Calculated properties

## Sr$_{6}$Ca$_{2}$N$_{4}$Se (R3m, #160), +1.6% biaxial strain parallel to (0001)
GGA-PBEsol results
energy relative to the unstrained cell: 3.030 meV/atom
mean in-plane stress, positive in tension: 1.140 GPa

## gallium niobate (C2/m, #12), +1.5% biaxial strain parallel to (001)
GGA-PBEsol results
energy relative to the unstrained cell: 5.703 meV/atom
mean in-plane stress, positive in tension: 4.772 GPa

## copper nitride (Pm$\bar{3}$m, #221), [111] axis strained by +3%, remaining dimensions unchanged
MACE-MPA-0 (machine-learned potential) results
energy relative to the unstrained cell: 5.128 meV/atom
uniaxial stress, positive in tension: 3.969 GPa

## TiAuGa (F$\bar{4}$3m, #216), (001) biaxial strain, ε$_{∥}$ = -3.6%, ε$_{⊥}$ = 0
GGA-PBEsol results
energy relative to the unstrained cell: 46.62 meV/atom
mean in-plane stress, positive in tension: -12.34 GPa

## Sr$_{2}$HfO$_{4}$ (Pbam, #55), -3% biaxial strain parallel to (001)
r2SCAN+D3(BJ)-ATM results
energy relative to the unstrained cell: 21.99 meV/atom
mean in-plane stress, positive in tension: -8.196 GPa

## NiAuPb$_{2}$ (P$\bar{3}$m1, #164), -2.4% biaxial strain parallel to (10$\bar{1}$0)
PET-MAD-S 1.6 (machine-learned potential) results
energy relative to the unstrained cell: 8.786 meV/atom
mean in-plane stress, positive in tension: -2.772 GPa

## GaAl5P5As (Cm), +1% biaxial strain in the (001) plane
r2SCAN+D3(BJ) results
energy relative to the unstrained cell: 2.443 meV/atom
mean in-plane stress, positive in tension: 1.878 GPa

## Sn2Ge2SSe3 (Pm), +1% biaxial strain in the (001) plane
rev-vdW-DF2 results
energy relative to the unstrained cell: 1.289 meV/atom
mean in-plane stress, positive in tension: 0.790 GPa

## Li$_{2}$InAlSeS$_{3}$ (P1, #1), -1.6% biaxial strain parallel to (001)
BEEF-vdW results
energy relative to the unstrained cell: 1.715 meV/atom
mean in-plane stress, positive in tension: -0.739 GPa

## RbLiZnS2 (C2/c), +1.5% biaxial strain in the (100) plane
PET-MAD-S 1.6 (machine-learned potential) results
energy relative to the unstrained cell: 1.792 meV/atom
mean in-plane stress, positive in tension: 0.840 GPa

## GeSi$_{2}$ (P3m1, #156), [0001] axis strained by +2.4%, remaining dimensions unchanged
WC results
energy relative to the unstrained cell: 6.517 meV/atom
uniaxial stress, positive in tension: 4.110 GPa

## KLaS2 (R-3m), +3% uniaxial strain along [1-100], other dimensions held
revTPSS results
energy relative to the unstrained cell: 6.218 meV/atom
uniaxial stress, positive in tension: 2.289 GPa

## NaGaAs (C2/m, #12), -3% biaxial strain parallel to (001)
GGA-PBEsol results
energy relative to the unstrained cell: 9.958 meV/atom
mean in-plane stress, positive in tension: -2.423 GPa

## CuAuSn (I4/mmm), +3% uniaxial strain along [110]
MACE-MPA-0 (machine-learned potential) results
energy relative to the unstrained cell: 2.661 meV/atom
uniaxial stress, positive in tension: 1.428 GPa

## Ga$_{3}$PAs$_{2}$ (I$\bar{4}$m2, #119), +2.4% biaxial strain parallel to (001)
GFN1-xTB (tight binding) results
energy relative to the unstrained cell: 7.179 meV/atom
mean in-plane stress, positive in tension: 1.983 GPa

## Pb$_{2}$MgSSe$_{2}$ (Imm2, #44), +1.5% axial strain in the [100] direction
GGA-PBEsol results
energy relative to the unstrained cell: 1.229 meV/atom
uniaxial stress, positive in tension: 1.057 GPa

## CsRb$_{3}$K$_{2}$As$_{2}$ (P3m1, #156), +1% axial strain in the [0001] direction
SevenNet-0 (machine-learned potential) results
energy relative to the unstrained cell: 0.179 meV/atom
uniaxial stress, positive in tension: 0.124 GPa

## Pd$_{5}$Sn (C2/m, #12), -1.5% biaxial strain parallel to (010)
PET-OMat-S (machine-learned potential) results
energy relative to the unstrained cell: 3.648 meV/atom
mean in-plane stress, positive in tension: -2.570 GPa

## MgCd$_{2}$Zn$_{2}$S$_{5}$ (Imm2, #44), -1% biaxial strain parallel to (001)
GGA-PBEsol results
energy relative to the unstrained cell: 0.894 meV/atom
mean in-plane stress, positive in tension: -0.659 GPa

## zircon-type yttrium orthovanadate, +0.5% axial strain in the [001] direction
r²SCAN results
energy relative to the unstrained cell: 0.248 meV/atom
uniaxial stress, positive in tension: 1.316 GPa

## Cu2ZnGeTe4 (I-42m), -4.5% uniaxial strain along [110]
MACE-MPA-0 (machine-learned potential) results
energy relative to the unstrained cell: 8.922 meV/atom
uniaxial stress, positive in tension: -2.206 GPa

## TiSi$_{2}$C$_{3}$ (I$\bar{4}$m2, #119), [001] axis strained by +1.5%, remaining dimensions unchanged
MACE-MPA-0+D3(BJ) (machine-learned potential) results
energy relative to the unstrained cell: 1.864 meV/atom
uniaxial stress, positive in tension: 3.556 GPa

## Cd2HfSnO6 (R3), -3% biaxial strain in the (0001) plane
GGA-PBEsol results
energy relative to the unstrained cell: 23.24 meV/atom
mean in-plane stress, positive in tension: -10.01 GPa

## ceria (CeO2) (Fm-3m), -2.4% biaxial strain in the (001) plane
GGA-PBEsol results
energy relative to the unstrained cell: 20.04 meV/atom
mean in-plane stress, positive in tension: -10.22 GPa

## Ge5Si3 (R3m), +1.2% uniaxial strain along [11-20]
PET-OMAD-S (machine-learned potential) results
energy relative to the unstrained cell: 1.037 meV/atom
uniaxial stress, positive in tension: 1.311 GPa

## ordered AlP$_{0.5}$Sb$_{0.5}$ (P3m1, #156), +3% biaxial strain parallel to (0001)
r²SCAN results
energy relative to the unstrained cell: 20.22 meV/atom
mean in-plane stress, positive in tension: 4.161 GPa

## ZrSiC$_{2}$ (P3m1, #156), +2.4% biaxial strain parallel to (0001)
PET-OMAD-S (machine-learned potential) results
energy relative to the unstrained cell: 9.848 meV/atom
mean in-plane stress, positive in tension: 4.664 GPa

## InBNAs (R3m), +1.5% shear strain between [1-100] and [0001]
PET-OMat-S (machine-learned potential) results
energy relative to the unstrained cell: 0.388 meV/atom
shear stress: 0.511 GPa

## LiAlI4 (I-4), -1.5% biaxial strain in the (100) plane
TM results
remark: doubtful: the cell may not be fully relaxed
energy relative to the unstrained cell: 3.864 meV/atom
mean in-plane stress, positive in tension: -0.459 GPa

## AlBP$_{2}$ (R3m, #160), +2% axial strain in the [0001] direction
r²SCAN results
energy relative to the unstrained cell: 5.222 meV/atom
uniaxial stress, positive in tension: 5.290 GPa

## ordered In0.5Ga0.5AlO3 (R-3), -1% [0001] uniaxial strain
PET-OMAD-S (machine-learned potential) results
energy relative to the unstrained cell: 0.786 meV/atom
uniaxial stress, positive in tension: -2.407 GPa

## ordered Mg$_{0.5}$Hg$_{0.5}$O (R$\bar{3}$m, #166), +1.2% axial strain in the [0001] direction
GGA-PBEsol results
energy relative to the unstrained cell: 2.224 meV/atom
uniaxial stress, positive in tension: 4.511 GPa